CsCu₃O₂ (space group P-3m1), mobile holes (h⁺) / r2SCAN+SOC / (PF/τ)_max (300 K): 16 ×10¹⁰ W/(m K² s) / (PF/τ)_max (600 K): 37 ×10¹⁰ W/(m K² s) / (PF/τ)_max (900 K): 56 ×10¹⁰ W/(m K² s)
CaMgS₂ (space group R-3m), mobile holes (h⁺) / HSE06+SOC / (PF/τ)_max (300 K): 9.5 ×10¹⁰ W/(m K² s) / (PF/τ)_max (600 K): 29 ×10¹⁰ W/(m K² s) / (PF/τ)_max (900 K): 51 ×10¹⁰ W/(m K² s)
BaYAgS₃ (space group Cmcm), mobile holes (h⁺) / HSE06+SOC / peak τ-scaled power factor σS²/τ at 300 K under the constraint abs(S) ≥ 100 μV K⁻¹: 7.7 ×10¹⁰ W/(m K² s)
Ag₂SnTeS₂ (space group Cmc2₁), mobile holes (h⁺) / r2SCAN+SOC (remark: The undoped crystal's own electrons and holes change the coefficient by 10 μV/K or more up to 10¹⁸ per cm³ at 600 K and up to 10¹⁹ at 900 K, and the second set's often at heavier doping and lower temperature too. Those values, of which some even have their sign reversed, hang on the gap, and on giving electrons and holes the same relaxation time. r2SCAN usually makes a gap too narrow. HSE06 gives these bands a gap of 1.06 eV) / peak τ-scaled power factor σS²/τ at 300 K under the constraint abs(S) ≥ 100 μV K⁻¹: 11 ×10¹⁰ W/(m K² s)